According to LAK, Ir2ZnB2 (I4/mmm) (r2SCAN structure) has a specific Sharvin conductance, (001) plane of 0.0847 ×10¹⁵ S/m², a specific Sharvin conductance, (100) plane of 0.227 ×10¹⁵ S/m², a specific Sharvin conductance, (110) plane of 0.235 ×10¹⁵ S/m², a specific Sharvin conductance, (101) plane of 0.221 ×10¹⁵ S/m² and a specific Sharvin conductance, (111) plane of 0.232 ×10¹⁵ S/m².
According to PBEsol, CaAg₂Ge₂ (I4/mmm) (remark: not checked against measurements) has a specific Sharvin conductance, (001) plane of 0.582 ×10¹⁵ S/m², a specific Sharvin conductance, (100) plane of 0.439 ×10¹⁵ S/m², a specific Sharvin conductance, (110) plane of 0.456 ×10¹⁵ S/m², a specific Sharvin conductance, (101) plane of 0.467 ×10¹⁵ S/m², a specific Sharvin conductance, (111) plane of 0.461 ×10¹⁵ S/m² and a direction-averaged specific Sharvin conductance of 0.497 ×10¹⁵ S/m².
At the HSE06 level, SrNiGe (Pnma) (at the r2SCAN equilibrium geometry, lattice constants ordered b < a < c) shows a specific Sharvin conductance, (111) plane of 0.231 ×10¹⁵ S/m².
According to r2SCAN+SOC, L12 lanthanum tristannide (Pm-3m) (remark: not checked against measurements; the lattice has imaginary phonons at 295 K in one or more functionals) has a specific Sharvin conductance, (001) plane of 0.740 ×10¹⁵ S/m², a specific Sharvin conductance, (110) plane of 0.722 ×10¹⁵ S/m², a specific Sharvin conductance, (111) plane of 0.716 ×10¹⁵ S/m² and a direction-averaged specific Sharvin conductance of 0.731 ×10¹⁵ S/m².
At the r²SCAN level, Hf5Ge3 (P63/mcm) (r2SCAN structure) shows a specific Sharvin conductance, (0001) plane of 0.392 ×10¹⁵ S/m², a specific Sharvin conductance, (10-10) plane of 0.254 ×10¹⁵ S/m², a specific Sharvin conductance, (11-20) plane of 0.252 ×10¹⁵ S/m² and a specific Sharvin conductance, (10-11) plane of 0.363 ×10¹⁵ S/m².
At the TASK level, Mg₂Cu (Fddd) (a < b < c) (remark: not checked against measurements) shows a specific Sharvin conductance, (001) plane of 0.403 ×10¹⁵ S/m², a specific Sharvin conductance, (100) plane of 0.520 ×10¹⁵ S/m², a specific Sharvin conductance, (010) plane of 0.462 ×10¹⁵ S/m², a specific Sharvin conductance, (110) plane of 0.502 ×10¹⁵ S/m², a specific Sharvin conductance, (101) plane of 0.514 ×10¹⁵ S/m² and a specific Sharvin conductance, (011) plane of 0.451 ×10¹⁵ S/m².
According to HSE06, BaAg₅ (P6/mmm) (r2SCAN lattice parameters and atomic positions) has a specific Sharvin conductance, (0001) plane of 0.687 ×10¹⁵ S/m², a specific Sharvin conductance, (10-10) plane of 0.389 ×10¹⁵ S/m², a specific Sharvin conductance, (11-20) plane of 0.411 ×10¹⁵ S/m² and a specific Sharvin conductance, (10-11) plane of 0.596 ×10¹⁵ S/m².
At the r²SCAN level, LaNiSn (Pnma) (relaxed using the r2SCAN functional, b the shortest axis and a the longest) shows a specific Sharvin conductance, (111) plane of 0.330 ×10¹⁵ S/m².
According to r2SCAN+SOC, rock-salt tin monophosphide (Fm-3m) (remark: not checked against measurements) has a specific Sharvin conductance, (001) plane of 0.727 ×10¹⁵ S/m², a specific Sharvin conductance, (110) plane of 0.831 ×10¹⁵ S/m², a specific Sharvin conductance, (111) plane of 0.875 ×10¹⁵ S/m² and a direction-averaged specific Sharvin conductance of 0.817 ×10¹⁵ S/m².
At the PBEsol level, HfBe₅ (P6/mmm) (r2SCAN lattice parameters and atomic positions) shows a specific Sharvin conductance, (0001) plane of 0.361 ×10¹⁵ S/m², a specific Sharvin conductance, (10-10) plane of 0.418 ×10¹⁵ S/m², a specific Sharvin conductance, (11-20) plane of 0.415 ×10¹⁵ S/m² and a specific Sharvin conductance, (10-11) plane of 0.399 ×10¹⁵ S/m².
According to r²SCAN, rock-salt YS (Fm-3m) (r2SCAN structure) has a specific Sharvin conductance, (001) plane of 0.704 ×10¹⁵ S/m², a specific Sharvin conductance, (110) plane of 0.761 ×10¹⁵ S/m² and a specific Sharvin conductance, (111) plane of 0.782 ×10¹⁵ S/m².
According to r2SCAN+SOC, MgAu2Ga (P63/mmc) (r2SCAN structure) has a specific Sharvin conductance, (0001) plane of 0.344 ×10¹⁵ S/m², a specific Sharvin conductance, (10-10) plane of 0.585 ×10¹⁵ S/m², a specific Sharvin conductance, (11-20) plane of 0.562 ×10¹⁵ S/m² and a specific Sharvin conductance, (10-11) plane of 0.558 ×10¹⁵ S/m².
According to r²SCAN, La₅Ni₂Al₃ (Cmcm) (relaxed using the r2SCAN functional, b the shortest axis and a the longest) has a specific Sharvin conductance, (001) plane of 0.297 ×10¹⁵ S/m², a specific Sharvin conductance, (100) plane of 0.254 ×10¹⁵ S/m², a specific Sharvin conductance, (010) plane of 0.232 ×10¹⁵ S/m², a specific Sharvin conductance, (110) plane of 0.240 ×10¹⁵ S/m², a specific Sharvin conductance, (101) plane of 0.289 ×10¹⁵ S/m² and a specific Sharvin conductance, (011) plane of 0.252 ×10¹⁵ S/m².
At the PBEsol level, C14 Laves phase KAu2 (P63/mmc) (r2SCAN structure) shows a specific Sharvin conductance, (0001) plane of 0.310 ×10¹⁵ S/m², a specific Sharvin conductance, (10-10) plane of 0.334 ×10¹⁵ S/m², a specific Sharvin conductance, (11-20) plane of 0.349 ×10¹⁵ S/m² and a specific Sharvin conductance, (10-11) plane of 0.378 ×10¹⁵ S/m².
According to HSE06, Ru2P (Pnma) (r2SCAN structure, axes b < a < c) has a specific Sharvin conductance, (001) plane of 0.298 ×10¹⁵ S/m², a specific Sharvin conductance, (100) plane of 0.322 ×10¹⁵ S/m², a specific Sharvin conductance, (010) plane of 0.219 ×10¹⁵ S/m², a specific Sharvin conductance, (110) plane of 0.246 ×10¹⁵ S/m², a specific Sharvin conductance, (101) plane of 0.305 ×10¹⁵ S/m² and a specific Sharvin conductance, (011) plane of 0.226 ×10¹⁵ S/m².
According to r²SCAN, La3Sn5 (Cmcm) (r2SCAN structure, axes b < a < c) has a specific Sharvin conductance, (001) plane of 0.316 ×10¹⁵ S/m², a specific Sharvin conductance, (100) plane of 0.252 ×10¹⁵ S/m², a specific Sharvin conductance, (010) plane of 0.240 ×10¹⁵ S/m², a specific Sharvin conductance, (110) plane of 0.247 ×10¹⁵ S/m², a specific Sharvin conductance, (101) plane of 0.294 ×10¹⁵ S/m² and a specific Sharvin conductance, (011) plane of 0.279 ×10¹⁵ S/m².
At the HSE06 level, La5Cu4P4O4Cl2 (I4/mmm) (r2SCAN structure) shows a specific Sharvin conductance, (001) plane of 0.00121 ×10¹⁵ S/m², a specific Sharvin conductance, (100) plane of 0.179 ×10¹⁵ S/m², a specific Sharvin conductance, (110) plane of 0.152 ×10¹⁵ S/m², a specific Sharvin conductance, (101) plane of 0.178 ×10¹⁵ S/m² and a specific Sharvin conductance, (111) plane of 0.151 ×10¹⁵ S/m².
According to PBEsol, LuPtP (P-6m2) (r2SCAN lattice parameters and atomic positions) (remark: the lattice has imaginary phonons at 295 K in one or more functionals) has a specific Sharvin conductance, (0001) plane of 0.493 ×10¹⁵ S/m², a specific Sharvin conductance, (10-10) plane of 0.425 ×10¹⁵ S/m², a specific Sharvin conductance, (11-20) plane of 0.423 ×10¹⁵ S/m² and a specific Sharvin conductance, (10-11) plane of 0.506 ×10¹⁵ S/m².
At the PBEsol level, LiPtGa2 (Fm-3m) (remark: not checked against measurements) shows a specific Sharvin conductance, (001) plane of 0.683 ×10¹⁵ S/m², a specific Sharvin conductance, (110) plane of 0.669 ×10¹⁵ S/m², a specific Sharvin conductance, (111) plane of 0.692 ×10¹⁵ S/m² and a direction-averaged specific Sharvin conductance of 0.681 ×10¹⁵ S/m².
At the r2SCAN+SOC level, titanium diarsenide (Pnnm) (r2SCAN cell and atomic positions, with b > a > c) shows a specific Sharvin conductance, (001) plane of 0.118 ×10¹⁵ S/m², a specific Sharvin conductance, (100) plane of 0.0793 ×10¹⁵ S/m², a specific Sharvin conductance, (010) plane of 0.150 ×10¹⁵ S/m², a specific Sharvin conductance, (110) plane of 0.106 ×10¹⁵ S/m², a specific Sharvin conductance, (101) plane of 0.117 ×10¹⁵ S/m² and a specific Sharvin conductance, (011) plane of 0.122 ×10¹⁵ S/m².
According to r2SCAN+SOC, Hf₆NiSb₂ (P-62m) (r2SCAN lattice parameters and atomic positions) has a specific Sharvin conductance, (0001) plane of 0.760 ×10¹⁵ S/m², a specific Sharvin conductance, (10-10) plane of 0.133 ×10¹⁵ S/m², a specific Sharvin conductance, (11-20) plane of 0.134 ×10¹⁵ S/m² and a specific Sharvin conductance, (10-11) plane of 0.671 ×10¹⁵ S/m².
According to LAK, Mg₂Ga₅ (I4/mmm) (r2SCAN lattice parameters and atomic positions) has a specific Sharvin conductance, (001) plane of 0.286 ×10¹⁵ S/m², a specific Sharvin conductance, (100) plane of 0.422 ×10¹⁵ S/m², a specific Sharvin conductance, (110) plane of 0.413 ×10¹⁵ S/m², a specific Sharvin conductance, (101) plane of 0.349 ×10¹⁵ S/m² and a specific Sharvin conductance, (111) plane of 0.370 ×10¹⁵ S/m².
According to LAK, HfIr₃B₄ (P6₃/m) (r2SCAN lattice parameters and atomic positions) has a specific Sharvin conductance, (0001) plane of 0.500 ×10¹⁵ S/m², a specific Sharvin conductance, (10-10) plane of 0.284 ×10¹⁵ S/m², a specific Sharvin conductance, (11-20) plane of 0.282 ×10¹⁵ S/m² and a specific Sharvin conductance, (10-11) plane of 0.463 ×10¹⁵ S/m².
At the HSE06 level, Al₃Ir (P6₃/mmc) (remark: not checked against measurements; the lattice has imaginary phonons at 295 K in one or more functionals) shows a specific Sharvin conductance, (0001) plane of 0.322 ×10¹⁵ S/m², a specific Sharvin conductance, (10-10) plane of 0.229 ×10¹⁵ S/m², a specific Sharvin conductance, (11-20) plane of 0.230 ×10¹⁵ S/m², a specific Sharvin conductance, (10-11) plane of 0.248 ×10¹⁵ S/m² and a direction-averaged specific Sharvin conductance of 0.261 ×10¹⁵ S/m².
At the HSE06 level, ZrAu₄ (Pnma) (at the r2SCAN equilibrium geometry, lattice constants ordered b < a < c) shows a specific Sharvin conductance, (111) plane of 0.381 ×10¹⁵ S/m².
At the LAK level, La₂PBr₂ (P-3m1) (r2SCAN lattice parameters and atomic positions) (remark: without dispersion, so weakly bound layers or chains may lie too far apart) shows a specific Sharvin conductance, (0001) plane of 0.0268 ×10¹⁵ S/m², a specific Sharvin conductance, (10-10) plane of 0.275 ×10¹⁵ S/m², a specific Sharvin conductance, (11-20) plane of 0.277 ×10¹⁵ S/m² and a specific Sharvin conductance, (10-11) plane of 0.259 ×10¹⁵ S/m².
At the r²SCAN level, hexagonal Mg₂Ni (r2SCAN lattice parameters and atomic positions) shows a specific Sharvin conductance, (0001) plane of 0.578 ×10¹⁵ S/m², a specific Sharvin conductance, (10-10) plane of 0.461 ×10¹⁵ S/m², a specific Sharvin conductance, (11-20) plane of 0.465 ×10¹⁵ S/m² and a specific Sharvin conductance, (10-11) plane of 0.475 ×10¹⁵ S/m².
At the LAK level, MoZn₇ (Fm-3m) (r2SCAN lattice parameters and atomic positions) shows a specific Sharvin conductance, (001) plane of 0.504 ×10¹⁵ S/m², a specific Sharvin conductance, (110) plane of 0.475 ×10¹⁵ S/m² and a specific Sharvin conductance, (111) plane of 0.467 ×10¹⁵ S/m².
According to PBEsol, CaNiGe (P4/nmm) (r2SCAN lattice parameters and atomic positions) has a specific Sharvin conductance, (001) plane of 0.357 ×10¹⁵ S/m², a specific Sharvin conductance, (100) plane of 0.718 ×10¹⁵ S/m², a specific Sharvin conductance, (110) plane of 0.733 ×10¹⁵ S/m², a specific Sharvin conductance, (101) plane of 0.646 ×10¹⁵ S/m² and a specific Sharvin conductance, (111) plane of 0.687 ×10¹⁵ S/m².
At the r2SCAN+SOC level, Pd2As (Cmc21) (r2SCAN structure, axes a < c < b) shows a specific Sharvin conductance, (111) plane of 0.293 ×10¹⁵ S/m².
According to PBEsol, Hg₃NbF₆ (P-31m) (r2SCAN lattice parameters and atomic positions) (remark: without dispersion, so weakly bound layers or chains may lie too far apart) has a specific Sharvin conductance, (0001) plane of 0.00478 ×10¹⁵ S/m², a specific Sharvin conductance, (10-10) plane of 0.389 ×10¹⁵ S/m², a specific Sharvin conductance, (11-20) plane of 0.386 ×10¹⁵ S/m² and a specific Sharvin conductance, (10-11) plane of 0.335 ×10¹⁵ S/m².
At the r2SCAN+SOC level, Mo3B2 (P4/mbm) (r2SCAN structure) shows a specific Sharvin conductance, (001) plane of 0.779 ×10¹⁵ S/m², a specific Sharvin conductance, (100) plane of 0.880 ×10¹⁵ S/m², a specific Sharvin conductance, (110) plane of 0.850 ×10¹⁵ S/m², a specific Sharvin conductance, (101) plane of 0.777 ×10¹⁵ S/m² and a specific Sharvin conductance, (111) plane of 0.787 ×10¹⁵ S/m².